First-principles data

gamma′-NbCo3
functional: AM05
lowest optical phonon at the zone centre (negative if imaginary): 197.2 cm⁻¹

tetragonal Fe2Au3 [I4/mmm, no. 139]
functional: MACE-MPA-0 (machine-learned potential)
lowest optical phonon at the zone centre (negative if imaginary): 49.29 cm⁻¹